DFT results

- CaMo2O7 (space group P21): r²SCAN hole polaron level above the VBM 1.76 eV, self-trapping energy for holes 0.80 eV, depth of the small hole polaron state localised on oxygen 1.76 eV
- AlF19H20Mg3O21Zn16 (space group P1): r²SCAN hole polaron level above the VBM 2.74 eV, self-trapping energy for holes 1.25 eV
- SeO2 (space group P42/mbc): r²SCAN+rVV10 hole polaron level above the VBM 1.45 eV, self-trapping energy for holes 0.37 eV
- Ga2Ge2O7 (space group P-1): r²SCAN hole polaron level above the VBM 1.97 eV, self-trapping energy for holes 0.82 eV
- elpasolite Cs2NaLuCl6 (space group Fm-3m): r²SCAN+rVV10 hole polaron level above the VBM 2.70 eV, self-trapping energy for holes 0.89 eV
- Cs2F3O3Tc (space group Cmc21): r²SCAN+rVV10 hole polaron level above the VBM 2.76 eV, self-trapping energy for holes 1.03 eV
- B2FLi6O6Rb (space group Pnma): r²SCAN hole polaron level above the VBM 2.62 eV, self-trapping energy for holes 1.01 eV
- alpha-O5TiY2: r²SCAN hole polaron level above the VBM 1.84 eV, self-trapping energy for holes 0.65 eV
- Ba2S2SiTe2 (space group P21/m): r²SCAN+rVV10 hole polaron level above the VBM 0.72 eV, self-trapping energy for holes 0.05 eV
- B7F2N5O2 (space group P21): r²SCAN+rVV10 hole polaron level above the VBM 0.44 eV, self-trapping energy for holes 0.07 eV
- Al3F11H4Rb6 (space group Pmm2): r²SCAN hole polaron level above the VBM 4.65 eV, self-trapping energy for holes 1.56 eV
- O11Se3V2 (space group P21/c): r²SCAN hole polaron level above the VBM 1.68 eV, self-trapping energy for holes 0.66 eV
- orthorhombic barium iodide: r²SCAN hole polaron level above the VBM 1.89 eV, self-trapping energy for holes 0.66 eV
- K2La(NO3)5·2H2O (space group Fdd2): r²SCAN hole polaron level above the VBM 2.99 eV, self-trapping energy for holes 1.36 eV
- H3O9P7 (space group P-1): r²SCAN+rVV10 hole polaron level above the VBM 0.75 eV, self-trapping energy for holes 0.26 eV
- RaSr2(O2)3 (space group C2/c): r²SCAN hole polaron level above the VBM 2.61 eV, self-trapping energy for holes 1.27 eV
- Al8F48InNa6Rb17 (space group Immm): r²SCAN hole polaron level above the VBM 3.53 eV, self-trapping energy for holes 1.75 eV
- AlF31Mg7OZn8 (space group Cm): r²SCAN+rVV10 hole polaron level above the VBM 2.76 eV, self-trapping energy for holes 1.33 eV
- NaMgAlH6 (space group P321): r²SCAN hole polaron level above the VBM 2.55 eV, self-trapping energy for holes 0.74 eV
- Br3FHg2 (space group C2/m): r²SCAN+rVV10 hole polaron level above the VBM 1.84 eV, self-trapping energy for holes 0.57 eV
- lithium teflate (LiTeOF5) (space group P-1): r²SCAN+rVV10 hole polaron level above the VBM 2.90 eV, self-trapping energy for holes 1.32 eV
- AgB3O5 (space group P21212): r²SCAN hole polaron level above the VBM 2.14 eV, self-trapping energy for holes 0.86 eV
- hafnium titanate (HfTiO4) (space group P21212): r²SCAN hole polaron level above the VBM 1.75 eV, self-trapping energy for holes 0.58 eV
- SrGa2(SeO3)4 (space group P-1): r²SCAN hole polaron level above the VBM 1.99 eV, self-trapping energy for holes 0.81 eV